| crystal | symmetry | system | functional | result |
|---|---|---|---|---|
| Ga<sub>2</sub>Sc | Imma, #74 | - | PBE | modulus of rigidity 46.4 GPa; E 117 GPa |
| W4IrB4 | C2/m | - | r2SCAN | modulus of rigidity 173 GPa; E 445 GPa |
| W2CoB | Cmcm | - | r2SCAN | modulus of rigidity 97.2 GPa; E 262 GPa |
| Th<sub>2</sub>HgN<sub>2</sub>S<sub>2</sub> | C2/m, #12 | - | r2SCAN+rVV10 | modulus of rigidity 42 GPa |
| Nb<sub>3</sub>TaYN<sub>5</sub> | R-3m, #166 | - | r2SCAN | modulus of rigidity 206 GPa; E 502 GPa |
| MgLu<sub>3</sub>N | Pm-3m, #221 | - | r2SCAN | modulus of rigidity 57.1 GPa; E 141 GPa |
| GaTiCu<sub>2</sub> | Fm-3m, #225 | - | r2SCAN | modulus of rigidity 52 GPa; E 141 GPa |
| Lu2Au2In | P4/mbm | - | r2SCAN | modulus of rigidity 41 GPa; E 108 GPa |
| K<sub>2</sub>SiN<sub>2</sub> | Ibam, #72 | nonmagnetic calculation | r2SCAN+rVV10 | modulus of rigidity 22 GPa; E 58 GPa |
| ZrMgSe<sub>2</sub> | P6<sub>3</sub>/mmc, #194 | - | r2SCAN | modulus of rigidity 55 GPa; E 138 GPa |
| RhLaTe | F-43m, #216 | - | r2SCAN | modulus of rigidity 33 GPa; E 89 GPa |
| praseodymium hexaboride | Pm-3m, #221 | - | PBE | modulus of rigidity 114 GPa; E 282 GPa |
| Ba2CaWO6 | Fm-3m | - | r2SCAN | modulus of rigidity 71 GPa; E 179 GPa |
| AuTh<sub>2</sub> | I4/mcm, #140 | - | r2SCAN | modulus of rigidity 25 GPa; E 67 GPa |
| Fr<sub>2</sub>PoSe<sub>4</sub> | Cmcm, #63 | - | r2SCAN+rVV10 | modulus of rigidity 8.9 GPa; E 23 GPa |
| Al<sub>4</sub>CuCoV | P4/mmm, #123 | - | r2SCAN | modulus of rigidity 90 GPa; E 222 GPa |
| GdAuTl | F-43m | - | r2SCAN | modulus of rigidity 17 GPa; E 46 GPa |
| KRbCsSb | F-43m, #216 | - | r2SCAN+rVV10 | modulus of rigidity 10 GPa; E 24 GPa |
| Ru<sub>2</sub>ZnSe<sub>4</sub>S | Pca2<sub>1</sub>, #29 | - | r2SCAN | modulus of rigidity 79 GPa; E 195 GPa |
| AlNdTeO<sub>6</sub> | P312, #149 | - | r2SCAN+rVV10 | modulus of rigidity 77 GPa; E 198 GPa |
| Ti2VC3 | I4/mmm | - | r2SCAN | modulus of rigidity 206 GPa; E 497 GPa |
| CuMnH<sub>2</sub>F<sub>6</sub> | P2<sub>1</sub>/c, #14 | - | r2SCAN+U | modulus of rigidity 19 GPa; E 43 GPa |
| Ir<sub>2</sub>CdSe<sub>4</sub> | Fd-3m, #227 | nonmagnetic calculation | r2SCAN | modulus of rigidity 37 GPa; E 99 GPa |
| RhMnAs | P-62m, #189 | - | r2SCAN+rVV10 | modulus of rigidity 56 GPa; E 149 GPa |